## cubic CaF2 in Fm-3m, #225, lanthanum-on-calcium substitution (LaCa), substitution level 1/8
GGA-PBE results
calculated widest gap near the Fermi level: 7.270 eV
calculated gap between filled and empty levels: 0.000 eV
observed: undoped CaF2 (fluorite, Fm-3m): band gap 12.11 eV (298 K)

## La2AlGaO6 in R-3
PBE0 results
calculated band gap: 6.73 eV

## SnPtSe4 in P-3m1, N substituting for Se (next to 3 Pt), 1 in 16
GGA-PBE results
density of states within about 0.4 eV of the Fermi level: 0.253 states/eV per atom

## tetragonal SrCaPBr in P4/mmm, #123
PET-OMAD-S+D3(BJ) (machine-learned potential) results
elastic constant C44: 20.33 GPa
Poisson's ratio (Hill average): 0.258
longitudinal speed of sound in a polycrystal: 4.903 km/s
transverse speed of sound in a polycrystal: 2.802 km/s
elastic Debye temperature: 312.8 K